Formula & System & Method & Remark & Result \\
\hline
4H polytype of SiC (P6₃mc) with cadmium substituted for 6.25% of its silicon atoms (3.0×10²¹ dopants per cm³) & periodic array of neutral dopants, site beside 4 C (hexagonal), at the undoped r2SCAN lattice, site symmetry 3m, no spin-orbit coupling & LAK on r2SCAN geometries & not checked against measurements; another form is close in energy, and other methods may prefer it; the valence band edge is ill-defined & shift on doping of the lowest level into which the valence band edge splits (majority spin) -0.233 eV; spectral weight of the lowest level into which the valence band edge splits (majority spin) 68 %; shift on doping of the second-lowest level into which the valence band edge splits (majority spin) 1.034 eV; spectral weight of the second-lowest level into which the valence band edge splits (majority spin) 20 % \\
third intermediate in breaking the Hf-O bond of the HfO₂ model cluster Hf(OH)₃-OHf(OH)₃ with H₃PO₄ in water & 2 further explicit waters, etchant at 1 mol/L, a path on which the metal first binds the new group; at this point: with the bond whole and a new group other than water on the metal & B3LYP-D4/C-PCM & - & Hf-O distance (bond to the leaving group) 2.217 Å \\